First-principles data

* bare Mo(110), surface Mo atom (bonded to 10 Mo, and to Cl and Hf of the adsorbate; 0.1 Å above the adsorbate-free surface's top heavy atom; one of 4 alike) beside intact adsorbed HfCl4, coverage 0.89 per nm²: PBEsol ΔSCF on r2SCAN+rVV10 geometries (remark: its lab check passed, but had no case like this) core-level Mo 3d5/2 binding energy (from the Fermi level, calibrated to one measured line) 227.76 eV, core-level Mo 3d5/2 binding-energy shift (relative to the substrate's own line) -0.13 eV